First-principles data

Calculations on YScN<sub>2</sub> [P4/mmm, no. 123] (under uniaxial strain of +2% in the [110] direction, other dimensions fixed) with DFT-PBEsol yield a theoretical energy band gap of 0.0 eV.